First-principles data

| crystal | symmetry | case | functional | mean outward shift of the defect site's first shell of neighbours [Å] | largest shift of a host atom [Å] |
|---|---|---|---|---|---|
| VInSbF₆ | P3 | neutral vacant fluorine site (2-fold site), 27-atom supercell | r2SCAN+rVV10 | -0.214 | 1.046 |
| Ca₂BiSb | R3m | neutral vacant calcium site (site 2 of 2), 32-atom supercell | r²SCAN | -0.022 | 0.232 |
| cubic NpPd₃ | - | neutral vacant palladium site, 32-atom supercell | GGA-PBEsol | -0.031 | 0.070 |
| Mg₂PbMnO₆ | R3 | neutral vacant oxygen site (site 2 of 2), 40-atom supercell | r²SCAN | -0.015 | 0.546 |
| VW₄O₁₂ | I4/mmm | neutral vacant oxygen site (2-fold site), 34-atom supercell | r²SCAN | 0.159 | 1.250 |
| Ta₆CrAlC₄ | P6̄m2 | neutral aluminum-on-tantalum antisite defect (site 1 of 3), 48-atom supercell | r²SCAN | -0.025 | 0.051 |
| La₈P₃Se₅ | R3̄m | neutral vacant selenium site (site 1 of 3), 32-atom supercell | r²SCAN | -0.017 | 0.049 |
| Zn2Cr3AlSe8 | R-3m | neutral Zn-on-Cr antisite, 28-atom cell | r²SCAN | 0.050 | 0.062 |